We ran r²SCAN+rVV10 on the etch step *ZnF + *O + HF(g) + HF(g) → *ZnF-F + *O-H + HF(g), where F is shared with Zn and Zn (HF splitting its H-F bond over ZnF and O, with a second HF as the proton's relay) on fluorinated wurtzite ZnO(10-10), with 11.9 F per nm² (at a site with one Zn that starts bonded to O at 1.88, O at 1.93, O at 1.99 and F at 2.05 Å, 1.34 nm² cell) (remark: the surface is metastable, as it has a lower form) and found that its bond length d_Zn–F in the product for the bond formed in the reaction is 2.04 Å and its bond length d_O–H in the product for the bond formed in the reaction is 0.97 Å.